Calculated properties

Ca3PtAu in P21/c
functional: r2SCAN
plasma energy: 2.46 eV
rms Fermi velocity ⟨v_F²⟩^(1/2): 3.57 ×10⁵ m/s
ρ$_{0λ}$ product: 30.7 ×10⁻¹⁶ Ω m²
minimum plasma energy ħω_p: 2.11 eV
largest principal plasma frequency: 2.75 eV
ρ$_{0λ}$ along the best axis: 24.4 ×10⁻¹⁶ Ω m²

CaCrNiP$_2$ in I$\bar{4}$m2
functional: r2SCAN
plasma energy: 2.89 eV
rms Fermi velocity ⟨v_F²⟩^(1/2): 4.67 ×10⁵ m/s
ρ$_{0λ}$ product: 29.5 ×10⁻¹⁶ Ω m²
minimum plasma energy ħω_p: 2.79 eV
largest principal plasma frequency: 3.08 eV
ρ$_{0λ}$ along the best axis: 25.9 ×10⁻¹⁶ Ω m²

skutterudite NdRu4Sb12
functional: r2SCAN
plasma energy: 1.84 eV
rms Fermi velocity ⟨v_F²⟩^(1/2): 2.34 ×10⁵ m/s
ρ$_{0λ}$ product: 38.6 ×10⁻¹⁶ Ω m²

Y$_2$Zr$_3$Si$_4$ in P2$_1$/c
functional: r2SCAN
plasma energy: 2.14 eV
rms Fermi velocity ⟨v_F²⟩^(1/2): 2.41 ×10⁵ m/s
ρ$_{0λ}$ product: 27.6 ×10⁻¹⁶ Ω m²
minimum plasma energy ħω_p: 2.03 eV
largest principal plasma frequency: 2.27 eV
ρ$_{0λ}$ along the best axis: 24.9 ×10⁻¹⁶ Ω m²

Sc$_3$Se$_2$S$_2$ in C2/m
functional: r2SCAN
plasma energy: 3.05 eV
rms Fermi velocity ⟨v_F²⟩^(1/2): 4.65 ×10⁵ m/s
ρ$_{0λ}$ product: 25.6 ×10⁻¹⁶ Ω m²
minimum plasma energy ħω_p: 2.78 eV
largest principal plasma frequency: 3.29 eV
ρ$_{0λ}$ along the best axis: 20.9 ×10⁻¹⁶ Ω m²

Y$_3$Fe$_7$Ga$_2$ in R$\bar{3}$m
functional: r2SCAN
plasma energy: 3.23 eV
rms Fermi velocity ⟨v_F²⟩^(1/2): 3.38 ×10⁵ m/s
ρ$_{0λ}$ product: 19.1 ×10⁻¹⁶ Ω m²
minimum plasma energy ħω_p: 2.92 eV
largest principal plasma frequency: 3.78 eV
ρ$_{0λ}$ along the best axis: 17.3 ×10⁻¹⁶ Ω m²

titanium(III) sulfide in P$\bar{3}$1c
functional: r2SCAN
plasma energy: 2.47 eV
rms Fermi velocity ⟨v_F²⟩^(1/2): 2.62 ×10⁵ m/s
ρ$_{0λ}$ product: 22.5 ×10⁻¹⁶ Ω m²
minimum plasma energy ħω_p: 1.11 eV
largest principal plasma frequency: 2.92 eV
ρ$_{0λ}$ along the best axis: 16.3 ×10⁻¹⁶ Ω m²

La$_5$CoGe$_2$ in Pbam
functional: r2SCAN
plasma energy: 1.83 eV
rms Fermi velocity ⟨v_F²⟩^(1/2): 2.60 ×10⁵ m/s
ρ$_{0λ}$ product: 40.4 ×10⁻¹⁶ Ω m²
minimum plasma energy ħω_p: 1.70 eV
largest principal plasma frequency: 2.03 eV
ρ$_{0λ}$ along the best axis: 35.4 ×10⁻¹⁶ Ω m²